Compound  Case  Theory  Remark  Core-level Au 4f7/2 binding energy (from the Fermi level, calibrated to one measured line) [eV]  Core-level Au 4f7/2 binding-energy shift (relative to the substrate's own line) [eV]  Initial-state part of the Au 4f7/2 shift (relative to the substrate's own line) [eV]  Final-state (screening) part of the Au 4f7/2 shift (relative to the substrate's own line) [eV]
adsorbate-free Au(111)  surface Au atom (bonded to 9 Au, and to Cl of the adsorbate; level with the adsorbate-free surface's top heavy atom; one of 5 alike) beside the adsorbed product of the step MoCl5 → MoCl4* + Cl*, coverage 0.86 per nm²  r2SCAN ΔSCF on r2SCAN+rVV10 geometries  its lab check passed, but had no case like this; the real surface's full reconstruction is left out; the product may have lower forms  83.57  -0.37  -0.36  -0.01